formula	system	functional	remark	result
gaseous Co(iPr-dad)2	10 Pa in 100 Pa of N2, iPr-dad: 1,4-diisopropyl-1,4-diazabutadiene	unimolecular rate theory on r²SCAN-D4//PBE0-D3(BJ)	the same calculation in ωB97M-V missed its lab check on main-group rates; faster routes may be missing	lg(k_upper / s⁻¹) at 100 °C, one-step unimolecular decomposition, sum over channels -8.2; lg(k_upper / s⁻¹) at 200 °C, one-step unimolecular decomposition, sum over channels -2.3; lg(k_upper / s⁻¹) at 300 °C, one-step unimolecular decomposition, sum over channels 1.6; lg(k_upper / s⁻¹) at 400 °C, one-step unimolecular decomposition, sum over channels 4.3; lower bound on the temperature at which the total one-step unimolecular decomposition rate reaches 0.01 s⁻¹ 205 °C
gaseous ZnI2	10 Pa in a N2 background of 100 Pa	unimolecular rate theory on CCSD(T)//PBE0-D3(BJ)	the same calculation in ωB97M-V missed its lab check on main-group rates	lg(k_upper / s⁻¹) at 100 °C, one-step unimolecular decomposition, sum over channels -32.2; lg(k_upper / s⁻¹) at 200 °C, one-step unimolecular decomposition, sum over channels -23.2; lg(k_upper / s⁻¹) at 300 °C, one-step unimolecular decomposition, sum over channels -17.4; lg(k_upper / s⁻¹) at 400 °C, one-step unimolecular decomposition, sum over channels -13.3
gaseous C2H6	10 Pa in a N2 background of 100 Pa	unimolecular rate theory on PBE0-D3(BJ)	the same calculation in ωB97M-V missed its lab check on main-group rates; faster routes may be missing	lg(k_upper / s⁻¹) at 100 °C, one-step unimolecular decomposition, sum over channels -34.4; lg(k_upper / s⁻¹) at 200 °C, one-step unimolecular decomposition, sum over channels -23.7; lg(k_upper / s⁻¹) at 300 °C, one-step unimolecular decomposition, sum over channels -16.8; lg(k_upper / s⁻¹) at 400 °C, one-step unimolecular decomposition, sum over channels -12.0
gaseous SiO	10 Pa in a N2 background of 100 Pa	unimolecular rate theory on ωB97M(2)//PBE0-D3(BJ)	the same calculation in ωB97M-V missed its lab check on main-group rates	lg(k_upper / s⁻¹) at 100 °C, one-step unimolecular decomposition, sum over channels -104.0; lg(k_upper / s⁻¹) at 200 °C, one-step unimolecular decomposition, sum over channels -80.5; lg(k_upper / s⁻¹) at 300 °C, one-step unimolecular decomposition, sum over channels -65.3; lg(k_upper / s⁻¹) at 400 °C, one-step unimolecular decomposition, sum over channels -54.6
gaseous CH3NHCCH	10 Pa in a N2 background of 100 Pa	unimolecular rate theory on r²SCAN-D4//PBE0-D3(BJ)	the same calculation in ωB97M-V missed its lab check on main-group rates; faster routes may be missing	lg(k_upper / s⁻¹) at 100 °C, one-step unimolecular decomposition, sum over channels -15.2; lg(k_upper / s⁻¹) at 200 °C, one-step unimolecular decomposition, sum over channels -8.7; lg(k_upper / s⁻¹) at 300 °C, one-step unimolecular decomposition, sum over channels -4.6; lg(k_upper / s⁻¹) at 400 °C, one-step unimolecular decomposition, sum over channels -1.9; lower bound on the temperature at which the total one-step unimolecular decomposition rate reaches 0.01 s⁻¹ 395 °C
gaseous cyclo[C(CH2)CHCHCHCH]	10 Pa in 100 Pa of N2	unimolecular rate theory on CCSD(T)//PBE0-D3(BJ)	the same calculation in ωB97M-V missed its lab check on main-group rates; faster routes may be missing	lg(k_upper / s⁻¹) at 100 °C, one-step unimolecular decomposition, sum over channels -48.2; lg(k_upper / s⁻¹) at 200 °C, one-step unimolecular decomposition, sum over channels -34.4; lg(k_upper / s⁻¹) at 300 °C, one-step unimolecular decomposition, sum over channels -25.3; lg(k_upper / s⁻¹) at 400 °C, one-step unimolecular decomposition, sum over channels -19.0
gaseous cyclo[C(C(CH3)2)CHCHC(CH2)CHCH]	10 Pa in a N2 background of 100 Pa	unimolecular rate theory on ωB97M(2)//PBE0-D3(BJ)	the same calculation in ωB97M-V missed its lab check on main-group rates; faster routes may be missing	lg(k_upper / s⁻¹) at 100 °C, one-step unimolecular decomposition, sum over channels -22.9; lg(k_upper / s⁻¹) at 200 °C, one-step unimolecular decomposition, sum over channels -14.5; lg(k_upper / s⁻¹) at 300 °C, one-step unimolecular decomposition, sum over channels -8.9; lg(k_upper / s⁻¹) at 400 °C, one-step unimolecular decomposition, sum over channels -5.0; lower bound on the temperature at which the total one-step unimolecular decomposition rate reaches 0.01 s⁻¹ 505 °C
gaseous BH2OCH(CH2N(CH3)2)(CH3)	10 Pa in a N2 background of 100 Pa	unimolecular rate theory on ωB97M-V//PBE0-D3(BJ)	this method missed its lab check on main-group rates; faster routes may be missing	lg(k_upper / s⁻¹) at 100 °C, one-step unimolecular decomposition, sum over channels -22.2; lg(k_upper / s⁻¹) at 200 °C, one-step unimolecular decomposition, sum over channels -13.4; lg(k_upper / s⁻¹) at 300 °C, one-step unimolecular decomposition, sum over channels -7.5; lg(k_upper / s⁻¹) at 400 °C, one-step unimolecular decomposition, sum over channels -3.4; lower bound on the temperature at which the total one-step unimolecular decomposition rate reaches 0.01 s⁻¹ 445 °C
gaseous NiF2	10 Pa in a N2 background of 100 Pa	unimolecular rate theory on ωB97M(2)//PBE0-D3(BJ)	the same calculation in ωB97M-V missed its lab check on main-group rates; the program warned about an electronic state	lg(k_upper / s⁻¹) at 100 °C, one-step unimolecular decomposition, sum over channels -53.8; lg(k_upper / s⁻¹) at 200 °C, one-step unimolecular decomposition, sum over channels -40.2; lg(k_upper / s⁻¹) at 300 °C, one-step unimolecular decomposition, sum over channels -31.3; lg(k_upper / s⁻¹) at 400 °C, one-step unimolecular decomposition, sum over channels -25.1
gaseous HfBr4	10 Pa in a N2 background of 100 Pa	unimolecular rate theory on PBE0-D3(BJ)	the same calculation in ωB97M-V missed its lab check on main-group rates	lg(k_upper / s⁻¹) at 100 °C, one-step unimolecular decomposition, sum over channels -42.8; lg(k_upper / s⁻¹) at 200 °C, one-step unimolecular decomposition, sum over channels -30.2; lg(k_upper / s⁻¹) at 300 °C, one-step unimolecular decomposition, sum over channels -22.1; lg(k_upper / s⁻¹) at 400 °C, one-step unimolecular decomposition, sum over channels -16.7
gaseous HCl	10 Pa in a N2 background of 100 Pa	unimolecular rate theory on r²SCAN-D4//PBE0-D3(BJ)	the same calculation in ωB97M-V missed its lab check on main-group rates	lg(k_upper / s⁻¹) at 100 °C, one-step unimolecular decomposition, sum over channels -52.3; lg(k_upper / s⁻¹) at 200 °C, one-step unimolecular decomposition, sum over channels -39.8; lg(k_upper / s⁻¹) at 300 °C, one-step unimolecular decomposition, sum over channels -31.7; lg(k_upper / s⁻¹) at 400 °C, one-step unimolecular decomposition, sum over channels -26.0
gaseous HI	10 Pa in a N2 background of 100 Pa	unimolecular rate theory on ωB97M(2)//PBE0-D3(BJ)	the same calculation in ωB97M-V missed its lab check on main-group rates	lg(k_upper / s⁻¹) at 100 °C, one-step unimolecular decomposition, sum over channels -33.4; lg(k_upper / s⁻¹) at 200 °C, one-step unimolecular decomposition, sum over channels -24.9; lg(k_upper / s⁻¹) at 300 °C, one-step unimolecular decomposition, sum over channels -19.4; lg(k_upper / s⁻¹) at 400 °C, one-step unimolecular decomposition, sum over channels -15.6
gaseous Si(CH3)3(N(C(CH3)(NCH(CH3)2))(CH(CH3)2))	10 Pa in a N2 background of 100 Pa	unimolecular rate theory on ωB97M(2)//PBE0-D3(BJ)	the same calculation in ωB97M-V missed its lab check on main-group rates; faster routes may be missing	lg(k_upper / s⁻¹) at 100 °C, one-step unimolecular decomposition, sum over channels -21.0; lg(k_upper / s⁻¹) at 200 °C, one-step unimolecular decomposition, sum over channels -13.7; lg(k_upper / s⁻¹) at 300 °C, one-step unimolecular decomposition, sum over channels -8.3; lg(k_upper / s⁻¹) at 400 °C, one-step unimolecular decomposition, sum over channels -4.0; lower bound on the temperature at which the total one-step unimolecular decomposition rate reaches 0.01 s⁻¹ 460 °C
gaseous P(CH3)3	10 Pa in a N2 background of 100 Pa	unimolecular rate theory on r²SCAN-D4//PBE0-D3(BJ)	the same calculation in ωB97M-V missed its lab check on main-group rates	lg(k_upper / s⁻¹) at 100 °C, one-step unimolecular decomposition, sum over channels -20.3; lg(k_upper / s⁻¹) at 200 °C, one-step unimolecular decomposition, sum over channels -12.0; lg(k_upper / s⁻¹) at 300 °C, one-step unimolecular decomposition, sum over channels -6.6; lg(k_upper / s⁻¹) at 400 °C, one-step unimolecular decomposition, sum over channels -2.9; lower bound on the temperature at which the total one-step unimolecular decomposition rate reaches 0.01 s⁻¹ 430 °C
gaseous NbI4	10 Pa in a N2 background of 100 Pa	unimolecular rate theory on ωB97M-V//PBE0-D3(BJ)	this method missed its lab check on main-group rates; unsure, as CCSD(T) disagrees	lg(k_upper / s⁻¹) at 100 °C, one-step unimolecular decomposition, sum over channels -17.8; lg(k_upper / s⁻¹) at 200 °C, one-step unimolecular decomposition, sum over channels -11.1; lg(k_upper / s⁻¹) at 300 °C, one-step unimolecular decomposition, sum over channels -6.9; lg(k_upper / s⁻¹) at 400 °C, one-step unimolecular decomposition, sum over channels -4.1; lower bound on the temperature at which the total one-step unimolecular decomposition rate reaches 0.01 s⁻¹ 505 °C
gaseous Mo((CH3)3CN)2Cl2	10 Pa in a N2 background of 100 Pa	unimolecular rate theory on ωB97M-V//PBE0-D3(BJ)	this method missed its lab check on main-group rates	lg(k_upper / s⁻¹) at 100 °C, one-step unimolecular decomposition, sum over channels -14.7; lg(k_upper / s⁻¹) at 200 °C, one-step unimolecular decomposition, sum over channels -7.4; lg(k_upper / s⁻¹) at 300 °C, one-step unimolecular decomposition, sum over channels -2.6; lg(k_upper / s⁻¹) at 400 °C, one-step unimolecular decomposition, sum over channels 0.8; lower bound on the temperature at which the total one-step unimolecular decomposition rate reaches 0.01 s⁻¹ 315 °C
gaseous ScCp2Cl	10 Pa in a N2 background of 100 Pa	unimolecular rate theory on ωB97M-V//PBE0-D3(BJ)	this method missed its lab check on main-group rates; faster routes may be missing; unsure, as CCSD(T) disagrees	lg(k_upper / s⁻¹) at 100 °C, one-step unimolecular decomposition, sum over channels -39.3; lg(k_upper / s⁻¹) at 200 °C, one-step unimolecular decomposition, sum over channels -24.9; lg(k_upper / s⁻¹) at 300 °C, one-step unimolecular decomposition, sum over channels -15.9; lg(k_upper / s⁻¹) at 400 °C, one-step unimolecular decomposition, sum over channels -10.5; lower bound on the temperature at which the total one-step unimolecular decomposition rate reaches 0.01 s⁻¹ 655 °C
gaseous Al(Me-amd)Cl2	10 Pa in 100 Pa of N2, Me-amd: N,N'-dimethylacetamidinate	unimolecular rate theory on ωB97M-V//PBE0-D3(BJ)	this method missed its lab check on main-group rates	lg(k_upper / s⁻¹) at 100 °C, one-step unimolecular decomposition, sum over channels -22.8; lg(k_upper / s⁻¹) at 200 °C, one-step unimolecular decomposition, sum over channels -15.1; lg(k_upper / s⁻¹) at 300 °C, one-step unimolecular decomposition, sum over channels -10.0; lg(k_upper / s⁻¹) at 400 °C, one-step unimolecular decomposition, sum over channels -6.4; lower bound on the temperature at which the total one-step unimolecular decomposition rate reaches 0.01 s⁻¹ 585 °C
gaseous CH3CH2C(O)CHCHCCH	10 Pa in a N2 background of 100 Pa	unimolecular rate theory on ωB97M(2)//PBE0-D3(BJ)	the same calculation in ωB97M-V missed its lab check on main-group rates; faster routes may be missing	lg(k_upper / s⁻¹) at 100 °C, one-step unimolecular decomposition, sum over channels -24.9; lg(k_upper / s⁻¹) at 200 °C, one-step unimolecular decomposition, sum over channels -15.3; lg(k_upper / s⁻¹) at 300 °C, one-step unimolecular decomposition, sum over channels -9.0; lg(k_upper / s⁻¹) at 400 °C, one-step unimolecular decomposition, sum over channels -4.5; lower bound on the temperature at which the total one-step unimolecular decomposition rate reaches 0.01 s⁻¹ 475 °C
gaseous Hacac	10 Pa in 100 Pa of N2, Hacac: acetylacetone (enol)	unimolecular rate theory on r²SCAN-D4//PBE0-D3(BJ)	the same calculation in ωB97M-V missed its lab check on main-group rates; faster routes may be missing	lg(k_upper / s⁻¹) at 100 °C, one-step unimolecular decomposition, sum over channels -30.5; lg(k_upper / s⁻¹) at 200 °C, one-step unimolecular decomposition, sum over channels -20.1; lg(k_upper / s⁻¹) at 300 °C, one-step unimolecular decomposition, sum over channels -13.4; lg(k_upper / s⁻¹) at 400 °C, one-step unimolecular decomposition, sum over channels -8.6; lower bound on the temperature at which the total one-step unimolecular decomposition rate reaches 0.01 s⁻¹ 615 °C
gaseous PhMe	10 Pa in 100 Pa of N2	unimolecular rate theory on ωB97M(2)//PBE0-D3(BJ)	the same calculation in ωB97M-V missed its lab check on main-group rates; faster routes may be missing	lg(k_upper / s⁻¹) at 100 °C, one-step unimolecular decomposition, sum over channels -37.2; lg(k_upper / s⁻¹) at 200 °C, one-step unimolecular decomposition, sum over channels -25.9; lg(k_upper / s⁻¹) at 300 °C, one-step unimolecular decomposition, sum over channels -18.5; lg(k_upper / s⁻¹) at 400 °C, one-step unimolecular decomposition, sum over channels -13.3; lower bound on the temperature at which the total one-step unimolecular decomposition rate reaches 0.01 s⁻¹ 800 °C
gaseous WOI3	10 Pa in 100 Pa of N2	unimolecular rate theory on CCSD(T)//PBE0-D3(BJ)	the same calculation in ωB97M-V missed its lab check on main-group rates	lg(k_upper / s⁻¹) at 100 °C, one-step unimolecular decomposition, sum over channels -17.7; lg(k_upper / s⁻¹) at 200 °C, one-step unimolecular decomposition, sum over channels -11.0; lg(k_upper / s⁻¹) at 300 °C, one-step unimolecular decomposition, sum over channels -6.9; lg(k_upper / s⁻¹) at 400 °C, one-step unimolecular decomposition, sum over channels -4.0; lower bound on the temperature at which the total one-step unimolecular decomposition rate reaches 0.01 s⁻¹ 500 °C
gaseous CH3CHCHC(CH3)O	10 Pa in 100 Pa of N2	unimolecular rate theory on r²SCAN-D4//PBE0-D3(BJ)	the same calculation in ωB97M-V missed its lab check on main-group rates; faster routes may be missing	lg(k_upper / s⁻¹) at 100 °C, one-step unimolecular decomposition, sum over channels -24.5; lg(k_upper / s⁻¹) at 200 °C, one-step unimolecular decomposition, sum over channels -15.2; lg(k_upper / s⁻¹) at 300 °C, one-step unimolecular decomposition, sum over channels -9.2; lg(k_upper / s⁻¹) at 400 °C, one-step unimolecular decomposition, sum over channels -5.0; lower bound on the temperature at which the total one-step unimolecular decomposition rate reaches 0.01 s⁻¹ 495 °C
gaseous Rh(EtCp)(cod)	10 Pa in 100 Pa of N2, cod: 1,5-cyclooctadiene	unimolecular rate theory on ωB97M-V//PBE0-D3(BJ)	this method missed its lab check on main-group rates; faster routes may be missing; the fastest channel needs a change of spin, so may be far slower; unsure, as CCSD(T) disagrees	lg(k_upper / s⁻¹) at 100 °C, one-step unimolecular decomposition, sum over channels -25.5; lg(k_upper / s⁻¹) at 200 °C, one-step unimolecular decomposition, sum over channels -15.5; lg(k_upper / s⁻¹) at 300 °C, one-step unimolecular decomposition, sum over channels -9.0; lg(k_upper / s⁻¹) at 400 °C, one-step unimolecular decomposition, sum over channels -4.4; lower bound on the temperature at which the total one-step unimolecular decomposition rate reaches 0.01 s⁻¹ 470 °C
gaseous ZnCl2	10 Pa in a N2 background of 100 Pa	unimolecular rate theory on ωB97M-V//PBE0-D3(BJ)	this method missed its lab check on main-group rates	lg(k_upper / s⁻¹) at 100 °C, one-step unimolecular decomposition, sum over channels -48.2; lg(k_upper / s⁻¹) at 200 °C, one-step unimolecular decomposition, sum over channels -35.8; lg(k_upper / s⁻¹) at 300 °C, one-step unimolecular decomposition, sum over channels -27.7; lg(k_upper / s⁻¹) at 400 °C, one-step unimolecular decomposition, sum over channels -22.0
gaseous Ir(CH2CHCH2)(CO)3	10 Pa in 100 Pa of N2	unimolecular rate theory on CCSD(T)//PBE0-D3(BJ)	the same calculation in ωB97M-V missed its lab check on main-group rates	lg(k_upper / s⁻¹) at 100 °C, one-step unimolecular decomposition, sum over channels 5.5; lg(k_upper / s⁻¹) at 200 °C, one-step unimolecular decomposition, sum over channels 6.3; lg(k_upper / s⁻¹) at 300 °C, one-step unimolecular decomposition, sum over channels 6.6; lg(k_upper / s⁻¹) at 400 °C, one-step unimolecular decomposition, sum over channels 6.7
gaseous Ru(Me-amd)2(CO)2	10 Pa in 100 Pa of N2, Me-amd: N,N'-dimethylacetamidinate	unimolecular rate theory on CCSD(T)//PBE0-D3(BJ)	the same calculation in ωB97M-V missed its lab check on main-group rates	lg(k_upper / s⁻¹) at 100 °C, one-step unimolecular decomposition, sum over channels -5.1; lg(k_upper / s⁻¹) at 200 °C, one-step unimolecular decomposition, sum over channels 0.0; lg(k_upper / s⁻¹) at 300 °C, one-step unimolecular decomposition, sum over channels 3.3; lg(k_upper / s⁻¹) at 400 °C, one-step unimolecular decomposition, sum over channels 5.6; lower bound on the temperature at which the total one-step unimolecular decomposition rate reaches 0.01 s⁻¹ 155 °C
gaseous CH3C(CH2)NH2	10 Pa in a N2 background of 100 Pa	unimolecular rate theory on r²SCAN-D4//PBE0-D3(BJ)	the same calculation in ωB97M-V missed its lab check on main-group rates; faster routes may be missing	lg(k_upper / s⁻¹) at 100 °C, one-step unimolecular decomposition, sum over channels -32.6; lg(k_upper / s⁻¹) at 200 °C, one-step unimolecular decomposition, sum over channels -22.1; lg(k_upper / s⁻¹) at 300 °C, one-step unimolecular decomposition, sum over channels -15.3; lg(k_upper / s⁻¹) at 400 °C, one-step unimolecular decomposition, sum over channels -10.5; lower bound on the temperature at which the total one-step unimolecular decomposition rate reaches 0.01 s⁻¹ 700 °C
gaseous Al(CH2CHCH2)(C2H5)2	10 Pa in 100 Pa of N2	unimolecular rate theory on CCSD(T)//PBE0-D3(BJ)	the same calculation in ωB97M-V missed its lab check on main-group rates	lg(k_upper / s⁻¹) at 100 °C, one-step unimolecular decomposition, sum over channels -6.2; lg(k_upper / s⁻¹) at 200 °C, one-step unimolecular decomposition, sum over channels -2.1; lg(k_upper / s⁻¹) at 300 °C, one-step unimolecular decomposition, sum over channels 0.5; lg(k_upper / s⁻¹) at 400 °C, one-step unimolecular decomposition, sum over channels 2.4; lower bound on the temperature at which the total one-step unimolecular decomposition rate reaches 0.01 s⁻¹ 205 °C
gaseous CH3CH(CH3)NCCHNC(CH3)CH3	10 Pa in a N2 background of 100 Pa	unimolecular rate theory on ωB97M(2)//PBE0-D3(BJ)	the same calculation in ωB97M-V missed its lab check on main-group rates; faster routes may be missing	lg(k_upper / s⁻¹) at 100 °C, one-step unimolecular decomposition, sum over channels -5.8; lg(k_upper / s⁻¹) at 200 °C, one-step unimolecular decomposition, sum over channels -0.2; lg(k_upper / s⁻¹) at 300 °C, one-step unimolecular decomposition, sum over channels 3.4; lg(k_upper / s⁻¹) at 400 °C, one-step unimolecular decomposition, sum over channels 5.5; lower bound on the temperature at which the total one-step unimolecular decomposition rate reaches 0.01 s⁻¹ 165 °C
gaseous MoHCp(CO)3	10 Pa in a N2 background of 100 Pa	unimolecular rate theory on CCSD(T)//PBE0-D3(BJ)	the same calculation in ωB97M-V missed its lab check on main-group rates; a ground state's spin is unsure	lg(k_upper / s⁻¹) at 100 °C, one-step unimolecular decomposition, sum over channels -11.4; lg(k_upper / s⁻¹) at 200 °C, one-step unimolecular decomposition, sum over channels -5.2; lg(k_upper / s⁻¹) at 300 °C, one-step unimolecular decomposition, sum over channels -1.2; lg(k_upper / s⁻¹) at 400 °C, one-step unimolecular decomposition, sum over channels 1.6; lower bound on the temperature at which the total one-step unimolecular decomposition rate reaches 0.01 s⁻¹ 275 °C
gaseous [CH3][N]1[SiH]2[N]([CH3])[C]12[CH3]	10 Pa in 100 Pa of N2	unimolecular rate theory on ωB97M-V//PBE0-D3(BJ)	this method missed its lab check on main-group rates; faster routes may be missing	lg(k_upper / s⁻¹) at 100 °C, one-step unimolecular decomposition, sum over channels -21.7; lg(k_upper / s⁻¹) at 200 °C, one-step unimolecular decomposition, sum over channels -13.1; lg(k_upper / s⁻¹) at 300 °C, one-step unimolecular decomposition, sum over channels -7.6; lg(k_upper / s⁻¹) at 400 °C, one-step unimolecular decomposition, sum over channels -3.7; lower bound on the temperature at which the total one-step unimolecular decomposition rate reaches 0.01 s⁻¹ 455 °C